Simulation summary

* a-TiSi, NM calculation, pair cutoffs r$_{i}$ + r$_{j}$ + 0.45 Å from covalent radii: DFT (r2SCAN) (remark: a learned potential made the glass) mean Si-Si distance 2.48 Å, mean Si-Ti distance 2.68 Å, mean Ti-Ti distance 3.17 Å